Computed values

| crystal | symmetry | case | functional | result |
|---|---|---|---|---|
| VTaC2 | C2/m | - | PBEsol | elastic Debye temperature 689.2 K |
| LaIrSbO | P4/nmm | neutral Ir-on-La antisite defect (IrLa), 32 atoms per supercell | r2SCAN+SOC | density of states within about 0.4 eV of the Fermi level 0.265 states/eV per atom |